Calculations on vacancy-mediated migration of Na in Ni₂Al₃ (space group #164) (on Ni's site, paired with a vacancy of Ni) with optB86b-vdW on r2SCAN geometries (remark: the same calculation in r2SCAN missed its lab check; an upper bound) yield an activation energy of diffusion at a fixed vacancy concentration of 1.33 eV.
With r2SCAN ΔSCF on r2SCAN+rVV10 geometries, we obtain for a C atom (in C2H5Ga; bonded to 2 H, C and Ga) of reacted GaEt3 (split into C2H5Ga (on Ta), C2H5 (on Ta), C2H4 (on Ta) and H (on Ta)) on clean Ta(110) (coverage 0.81 per nm²) (remark: not checked against measurements; other products may be lower; a charge-transfer final state, so the main line may lie higher) a core-level C 1s binding-energy shift (relative to C bonded to 2 H, C and Ga in gaseous GaEt3, after adding the adsorbate-free surface's work function) of -0.78 eV and a final-state (screening) part of the C 1s shift (relative to C bonded to 2 H, C and Ga in gaseous GaEt3, after adding the adsorbate-free surface's work function) of -2.04 eV.
Calculations on SiH₃N(CH₃)₂(ads) → N(CH₃)₂(ads) + SiH₃(ads) on CoSi₂(111) (Si termination, Co precoverage 5.4 nm⁻²) (1.12 nm² cell) with r2SCAN+rVV10//rev-vdW-DF2 (remark: the same calculation in rev-vdW-DF2 missed its lab check on clean surfaces' barriers; may include the slab's own magnetism; it binds differently on the clean surface; the clean surface's value is doubtful) yield an energy of the transition state less that on the clean surface, both relative to the gas of -1.15 eV.
With PBEsol on HSE06 geometries, we obtain for a defect pair of substitutional Ca on the Ga site and substitutional Al on the Ga site in monoclinic gallium sesquioxide (charge +1, spin 1, on the Ga site with 6 O at a mean 2.00 Å and the Ga site with 6 O at a mean 2.00 Å, about C1 symmetry, nucleus: Ca with 6 O at 2.12 to 2.31 Å, part of the defect, 2.31 Å from the atom with the most spin) a net spin on the atom (in its Voronoi cell) of -0.005 electrons.
Calculations on a Si atom (bonded to 3 O at 1.63 to 1.65 Å and 1 Si at 2.41 Å; 1.5 Å from the defect's centre; 1.3 Å into the amorphous SiO2 from the interface) at an O vacancy (charge 0; 2.7 Å into the amorphous SiO2 from the interface) in a stack of film of SiO₂ on (001) Si₀.₅Ge₀.₅ fully strained to Si with HSE (remark: one small model of the interface; the alloy is an ordered stand-in) yield an intrinsic-atomic-orbital (IAO) charge of Si (ground state) of 1.37 e.
With CCSD(T)//ωB97X-D3(BJ), we obtain for the gas-phase dissociative electron attachment e⁻ + MoO2Cl(NMe2) → MoOCl(NMe2)⁻ + O (remark: not checked against measurements; some of this molecule's thresholds have a large triples correction) a thermochemical threshold energy at 0 K of 5.26 eV.
Calculations on a surface Hf atom (bonded to 6 O, and to Cl of the adsorbate; 1.4 Å below the adsorbate-free surface's top heavy atom; one of 4 alike) beside reacted WCl6 (split into Cl5W (on Hf and O) and Cl (on Hf)) on bare monoclinic HfO2(-111) (coverage 0.76 per nm²) with HSE06 ΔSCF on r2SCAN+rVV10 geometries (remark: its lab check passed, but had no case like this; its calibration, in a metal, may not carry over; other products may be lower; less sure for a transition metal in a compound) yield a core-level Hf 4f7/2 binding energy (from the vacuum level of the adsorbate-free surface, calibrated to one measured line) of 21.52 eV.
With binary-encounter-Bethe (BEB) theory on Hartree-Fock orbitals with an ωB97M-V threshold, we obtain for gaseous SnH2(CO) (name: carbonyldihydridotin) (remark: this method missed its lab check) a peak total electron-impact ionization cross section of 7.85 Å².
Calculations on the reaction H2O → OH* + H* (dissociative adsorption) on clean Cu(111) (0.88 nm² cell) with transition-state theory on RPBE//r2SCAN+rVV10 (remark: r2SCAN+rVV10 missed its lab check on barriers) yield a log10 of the rate of crossing the barrier in s⁻¹ (from the gas at 1 Torr, per free site, 100 °C) of -15.3, a log10 of the rate of crossing the barrier in s⁻¹ (from the gas at 1 Torr, per free site, 200 °C) of -11.4, a log10 of the rate of crossing the barrier in s⁻¹ (from the gas at 1 Torr, per free site, 300 °C) of -8.8 and a log10 of the rate of crossing the barrier in s⁻¹ (from the gas at 1 Torr, per free site, 400 °C) of -7.0.
Calculations on Pd on C's site in Ta2AlC (space group P63/mmc) with RPBE on r2SCAN geometries (remark: not checked against measurements) yield a solution energy (against bulk Pd and diamond) of 6.80 eV.
Calculations on the N interstitial in Os (osmium) (space group #194) (most stable site, N next to 4 Os) with r²SCAN yield a Bader charge of N of -1.01 e and a Bader volume of N of 7.0 Å³.
With HSE, we obtain for an O vacancy holding two H in amorphous InGaZnO4 of low density (4.75 g/cm³) (Fermi level at the conduction band minimum, against ½O2 and ½H2) (remark: a learned potential made the glass; not checked against measurements) a standard deviation over sites of the formation energy (charge 0) of 0.44 eV.
Calculations on a bilayer of GaSe-type GaInS2 (S-Ga-In-S from the bottom) on GaSe in AbbA BccB stacking (sites lettered from the bottom, anions in capitals, strained to a common lattice) with optB86b-vdW (remark: not checked against measurements) yield an electrostatic potential step (vacuum above minus below) of -376.6 mV, an interlayer shear mode of rigid layers of 14.9 cm-1 and an interlayer breathing mode of rigid layers of 26.4 cm-1.
Calculations on Ag at the Σ9 (221)[1-10] symmetric tilt grain boundary in fcc Rh (substituting for Rh, 2.31 solute atoms per nm²) with r2SCAN + Landauer transport (remark: this method missed its lab check on pure metals' clean boundaries; may not be converged) yield a specific resistance added to the clean boundary's of 0.051 fΩ m², a specific resistance of 0.456 fΩ m², a mean electron reflection probability of 50.7 % and a Landauer conductance per area of 1.112 ×10¹⁵ S/m².
Calculations on gaseous BeF (name: beryllium monofluoride) with binary-encounter-Bethe (BEB) theory on G0W0 levels//ωB97X-D3(BJ) (remark: not checked against measurements) yield an electron energy at the peak of the ionization cross section of 80 eV.
With rev-vdW-DF2, we obtain for an ordered monolayer of the phosphonic acid C6H7O3P (R-PO(OH)2 → RPO3* + H2, R = phenyl) on clean Ag(111) (3.47 molecules per nm², 1 per cell) (remark: this kind of calculation missed its lab check) a monolayer thickness (from the uncoated surface's top atom to the molecules', not counting H) of 7.1 Å.
With HSE06 ΔSCF on r2SCAN geometries, we obtain for a defect pair of substitutional Si on the La site and substitutional F on the O site in hexagonal lanthanum sesquioxide (charge +2, on the O site with 6 La at 2.73 Å, atom: F with 5 La at 2.55 to 2.87 Å and 6 O at 2.94 to 3.23 Å, part of the defect) (remark: such values missed their lab check, which had only other elements) a core-level F 1s binding-energy shift (relative to F on O's site at charge +1) of -0.27 eV.
With GGA-PBEsol, we obtain for Rh at the Σ3 (110) twist grain boundary in bcc Mo (one solute atom per 0.84 nm²) (remark: the same calculation in r2SCAN missed its lab check) a segregation energy from a substitutional site in bulk Mo (negative if bound) (most stable site) of -0.48 eV.
Calculations on the band of the C-H stretch of CH3 bonded to Si (one mode per cell) at the reacting site after the step O-H* + HfCl4 → O-HfCl3* + HCl on trimethylsilylated α-cristobalite SiO₂(101) (2.4 OSiMe3/nm², 2.4 OH/nm²) (1.6 nm² cell) with r2SCAN+rVV10 (remark: such values missed their lab check in r2SCAN+rVV10; one of several forms of this termination; the product may have lower forms) yield a harmonic wavenumber of 3087 cm-1, an anharmonic wavenumber (Morse estimate) of 2962 cm-1 and a harmonic wavenumber with D in place of H of 2271 cm-1.
Calculations on an O atom (bonded to 1 In and 3 Zn; 3.49 Å from the defect) at an O vacancy (charge 0; the missing O was bonded to 1 In and 3 Zn; nearest metals Zn at 1.8 Å, Zn at 1.9 Å, In at 2.2 Å, Zn at 2.8 Å and Zn at 3.4 Å) in amorphous In-Zn mixed oxide with a molar In-to-Zn ratio of 1:3 with HSE06 on r2SCAN geometries (remark: such values missed their lab check; a learned potential made the glass) yield a quadrupole coupling C_Q of ¹⁷O of -2.90 MHz.
Calculations on a defect pair of the H interstitial and substitutional N on the P site in GaP (gallium monophosphide) (charge 0, spin 1/2, about C3v symmetry, nucleus: Ga with 4 P at 2.35 to 2.36 Å, 3.7 Å from the atom with the most spin, mean of 3 alike) with HSE (remark: the isotropic part lacks core polarization) yield an isotropic ⁶⁹Ga hyperfine coupling a of 114 MHz and an axial ⁶⁹Ga hyperfine coupling b (A∥ = a + 2b) of 5.19 MHz.
With r²SCAN, we obtain for an O atom (bonded to 1 In, 1 Ga and 1 Zn; 3.83 Å from the defect) at an O vacancy with one H 3.4 Å away (charge -1; as H on metal; the missing O was bonded to 2 In, 1 Ga and 1 Zn; the metals nearest to the vacant site are In at 1.5 Å, In at 1.8 Å, In at 2.6 Å, In at 2.8 Å and Ga at 3.4 Å) in amorphous InGaZnO_x (In/Ga/Zn molar ratio 2/3/1) (remark: such values missed their lab check; a learned potential made the glass; metals trap two of the electrons, and in HSE06 such forms are almost never as stable as charge +1) a quadrupole coupling C_Q of ¹⁷O of -4.75 MHz and a field-gradient asymmetry η of 0.89.
Calculations on oxygen vacancy (V_O) in the vicinity of the Al₂O₃/Al₀.₂₅Ga₀.₇₅N(0001) interface (1.1 Å into the amorphous Al2O3 from interface 1, the Ga face, (0001), of Al0.25Ga0.75N against Al2O3, total charge 0, reaction: the O vacancy + H2 → 2 H on its cations) with r²SCAN (remark: one path at one site in one model; not checked against measurements) yield an energy of the final state relative to the neutral site alone and H2 in the gas of -1.10 eV.
With rev-vdW-DF2//r2SCAN+rVV10, we obtain for the reaction N-Zr(NEtMe)3* + NH3 + NH3 → N-Zr(NH2)(NEtMe)2* + HNEtMe + NH3 (co-reactant's ligand exchange; following N-H* + Zr(NEtMe)4 → N-Zr(NEtMe)3* + HNEtMe; the grafted Zr is bonded to one NH and one NH2 of the surface) on β-Si₃N₄(0001) with NH₂ at 6.0 × 10¹⁴ cm⁻² and NH at 6.0 × 10¹⁴ cm⁻² (1.50 nm² cell) (remark: r2SCAN+rVV10 missed its lab check on barriers; a higher saddle may lie on the way) an activation barrier (from the adsorbed state) of 1.28 eV, a transition-state energy (relative to the separated reactants) of 0.35 eV and a reverse barrier (from the adsorbed products) of 0.62 eV.
Calculations on the reaction SiO* → O* + Si* on Si-terminated Mo3Si(110) precovered with 17.7 Si per nm² (1.35 nm² cell) with harmonic transition-state theory on RPBE//rev-vdW-DF2 (remark: the barrier may be too high, as the path starts above the reactants' lowest state; the search may have missed a lower arrangement of the layer) yield a log10 of the reaction probability per collision from the gas (300 °C) of 0.0.
Calculations on near-interface V_N, SiO₂ on the polar faces of GaN (5.9 Å into the GaN from interface 2, the N face, (000-1), of GaN against SiO2, at a site bonded to 4 Ga) with HISS (remark: one site in one model; a metastable level in HSE06; the same calculation in HSE06 missed its lab check) yield a transition level above valence band of GaN (+2/+1) of 0.83 eV.
Calculations on substitutional Ga on the Si site near the interface of SiO₂ on the polar faces of Al₀.₂₅Ga₀.₇₅N (2.3 Å into the amorphous SiO2 from interface 1, the metal face, (0001), of Al0.25Ga0.75N against SiO2, at a site bonded to 4 O) with HSE (remark: one site in one model; involves a charge at which the stack's own anions bond to each other; not converged with the cell's size; this method missed its lab check; includes rebonding) yield a mass-weighted displacement ΔQ between the charge states (+1/-1) of 13.7 amu^½ Å.
With PBEsol on HSE06 geometries, we obtain for Cd on Ge's site in diamond-cubic Ge (space group Fd-3m) (at the measured lattice, charge 0, spin 1, about C3v symmetry, nucleus: Ge with 4 Ge at 2.44 to 2.45 Å, 3.93 Å from the atom with the most spin, mean of 3 alike) (remark: probably depends on the cell's size; sensitive to the k-mesh) a net spin on the atom (in its Voronoi cell) of 0.019 electrons.
Calculations on P-4m2 GaAlAs₂ with 3.4×10²⁰ Mg atoms/cm³ occupying 3.12% of the Al positions (ordered alloy, periodic array of neutral dopants, at the undoped r2SCAN lattice) with r²SCAN (remark: the same calculation in HSE06 missed its lab check) yield a change from spin-orbit coupling in the optical effective mass (undoped host with as many holes in rigid bands) of 23 %.
With r2SCAN+rVV10, we obtain for the reaction Ni* + 2 F* + 2 CH3OH(g) → Ni vacancy + Ni(OCH3)2(g) + 2 HF(g) at a top Ni atom (originally bonded to 5 F) on NiF₂(110) slab (1.20 nm² cell) (remark: this method missed its lab check on which materials etch) an overall reaction energy per atom removed of 5.90 eV.
With RPBE//rev-vdW-DF2, we obtain for SiH₃N(CH₃)₂(ads) → N(CH₃)₂(ads) + SiH₃(ads) on Si-terminated MoSi₂(112) (tetragonal phase) precovered with 16.9×10¹⁴ Si atoms/cm² (1.24 nm² cell) (remark: the layer has a lower arrangement that the search missed; the surface itself rearranges; the layer rearranges into a lower form than its reference) an energy of the transition state relative to the gas-phase reactant of 0.27 eV and an energy of the transition state less that on the clean surface, both relative to the gas of 0.08 eV.
With HSE, we obtain for a Si dangling bond with C, C, N back bonds plus an extra O, near the interface of nitrided SiO₂ and 4H-SiC(112̄0) (0.7 Å into the 4H-SiC from interface 2) (remark: one site in one model; the site was built around H, so may be tight; a lower structure may be missing; not checked against measurements) a binding energy (positive if bound) relative to a free O atom (charge 0 before and after) of 4.68 eV, a binding energy (positive if bound) relative to a free O atom (charge -1 before and after) of 6.69 eV, a binding energy (positive if bound) relative to a free O atom (Fermi level at the VBM of 4H-SiC) of 3.27 eV, a binding energy (positive if bound) relative to a free O atom (Fermi level at mid-gap of 4H-SiC) of 5.49 eV and a binding energy (positive if bound) relative to a free O atom (Fermi level at the CBM of 4H-SiC) of 6.69 eV.